First-principles data

Formula	Space group	Case	Method	Remark	γ_surf [J/m^2]
PtPd2Ge4	R-3m	(11-20) face, film thickness 9.8 Å	r2SCAN	-	0.98
NaLi2Sb	Fm-3m	(110) face, film thickness 7.2 Å	r2SCAN+rVV10	doubtful: it includes the strain energy of another functional's geometry	0.68